Computed values

Bi5NO10 (P2_1/c), self-localized hole | r2SCAN | self-trapping energy 0.62 eV | height of the level above the top of the valence band 1.43 eV | lattice distortion energy 0.81 eV
copper platinum sulfide CuPt2S4 (P2/m), self-trapped electron polaron | r2SCAN (remark: no self-trapped carrier was found) | self-trapping energy 0.00 eV
K3Na2SnP3 (Cmce), self-trapped hole | r²SCAN+rVV10 | self-trapping energy 0.09 eV | height of the level above the top of the valence band 0.38 eV | lattice distortion energy 0.29 eV
O9S2TlV (P2_12_12_1), self-trapped electron polaron | r2SCAN | self-trapping energy 0.66 eV | level position below the CBM 1.46 eV | lattice distortion energy 0.80 eV | hopping energy barrier E_hop 0.08 eV
magnesium mercury sulfide MgHg2S3 (Cmc2_1), self-trapped electron polaron | r²SCAN+rVV10 (remark: no self-trapped carrier was found) | self-trapping energy 0.00 eV
IrSSi (P2_1/c), self-trapped electron polaron | r2SCAN (remark: no self-trapped carrier was found) | self-trapping energy 0.00 eV
O8P2SrZr (P-1), self-localized hole | r2SCAN | self-trapping energy 1.15 eV | height of the level above the top of the valence band 2.64 eV | lattice distortion energy 1.49 eV | hopping energy barrier E_hop 0.37 eV
BeGeAs2 (I-42d), self-trapped hole | r2SCAN (remark: no self-trapped carrier was found) | self-trapping energy 0.00 eV
barium magnesium oxide BaMgO2 (Cmcm), self-trapped electron polaron | r2SCAN (remark: no self-trapped carrier was found) | self-trapping energy 0.00 eV
Mg2TeSe (I-42d), self-trapped electron | r²SCAN+rVV10 (remark: no self-trapped carrier was found) | self-trapping energy 0.00 eV
ZrCuSiAs-type AsLaOZn, self-localized hole | r2SCAN (remark: no self-trapped carrier was found) | self-trapping energy 0.00 eV
bismuth gallium iridium sulfide BiGaIr2S6 (P2_1/m), self-localized hole | r2SCAN (remark: no self-trapped carrier was found) | self-trapping energy 0.00 eV